Calculated properties

compound; symmetry; case; method; result; experiment
Ta2AgCl12; P-1; -; rVV10; "electronic density of states near the Fermi level (within about 0.4 eV) 0.259 states/eV per atom; arithmetic mean of the Voigt and Reuss shear moduli 9.51 GPa; E_VRH 24.46 GPa; ν_H 0.286"; -
TaOsRh2; No. 12; -; HSE06; electronic density of states near the Fermi level (within about 0.4 eV) 0.489 states/eV per atom; -
Sr5CaAg4Zn2; No. 12; 8 GPa; LDA; electronic density of states near the Fermi level (within about 0.4 eV) 0.678 states/eV per atom; -
CrIr; No. 123; -; r²SCAN; "electronic density of states near the Fermi level (within about 0.4 eV) 0.970 states/eV per atom; highest phonon frequency at q = 0 for the cell used in the calculation 225.8 1/cm"; -
MnPSe4; No. 2; -; vdW-DF-cx; "electronic density of states near the Fermi level (within about 0.4 eV) 0.364 states/eV per atom; spin polarization P close to the Fermi level -26.21 %; largest single-site spin moment (m_max) 2.485 Bohr magnetons"; -
ZrSc; Pmma; 3 + 3 superlattice; PBEsol; electronic density of states near the Fermi level (within about 0.4 eV) 1.314 states/eV per atom; -
RhSn; No. 198; -; BEEF-vdW; electronic density of states near the Fermi level (within about 0.4 eV) 0.427 states/eV per atom; -
Si5GeP8; No. 166; -; optB86b-vdW; electronic density of states near the Fermi level (within about 0.4 eV) 0.378 states/eV per atom; -
ScCoPtAg; No. 47; -; HSE06; "electronic density of states near the Fermi level (within about 0.4 eV) 0.415 states/eV per atom; spin polarization P close to the Fermi level -13.70 %; largest single-site spin moment (m_max) 1.980 Bohr magnetons"; -
Zr2PtRuSi2; Pmn21; -; PBEsol; "electronic density of states near the Fermi level (within about 0.4 eV) 0.567 states/eV per atom; arithmetic mean of the Voigt and Reuss shear moduli 105.9 GPa; E_VRH 270.2 GPa; ν_H 0.276; longitudinal sound velocity v_l (polycrystalline) 6.066 km/s; polycrystalline transverse sound velocity 3.373 km/s"; -
fcc Pb; -; -; LAK; "electronic density of states near the Fermi level (within about 0.4 eV) 0.526 states/eV per atom; arithmetic mean of the Voigt and Reuss shear moduli 8.53 GPa; E_VRH 23.50 GPa; elastic stiffness constant C11 38.45 GPa; elastic stiffness constant C12 28.40 GPa; elastic stiffness constant C44 12.17 GPa"; shear modulus 5.4 GPa (approximate), Young's modulus 16 GPa, C11 46.6 GPa (single crystal, 293 K, ultrasonic), C12 42.31 GPa (fcc, single crystal, 296 K), C44 14.4 GPa (fcc, single crystal, 298 K)
Nb3V3C5N; No. 123; -; HSE06; electronic density of states near the Fermi level (within about 0.4 eV) 0.420 states/eV per atom; -
Pd6CuAu2Zn3; Cmmm; at 20 GPa; BLYP; electronic density of states near the Fermi level (within about 0.4 eV) 0.251 states/eV per atom; -
Pd2Ge; No. 129; -; HSE06; electronic density of states near the Fermi level (within about 0.4 eV) 0.156 states/eV per atom; -
CuAu-I-type MnPd; -; +1% (001) biaxial strain; PBEsol; "electronic density of states near the Fermi level (within about 0.4 eV) 0.509 states/eV per atom; highest phonon frequency at q = 0 for the cell used in the calculation 222.7 1/cm; largest single-site spin moment (m_max) 3.745 Bohr magnetons; E_strain 1.320 meV per atom; average in-plane stress (tensile positive) 1.520 GPa"; unstrained MnPd (CuAuI type, P4/mmm): ordered moment 4.4 μB (for Mn, 298 K, neutron diffraction)
TaNbCSe2; No. 12; -; BEEF-vdW; "electronic density of states near the Fermi level (within about 0.4 eV) 0.229 states/eV per atom; enthalpy of mixing ΔH_mix from the R-3m end members Nb2CSe2 and Ta2CSe2 -2.415 meV per atom"; -